First-principles data

Cs2PbGeCl6 (R3) was studied in r²SCAN, where its enthalpy of formation equals -1.64 eV/atom.

Within GGA-PBE, YCdSn2 (P4/mmm) is found to have an enthalpy of formation of -0.45 eV/atom.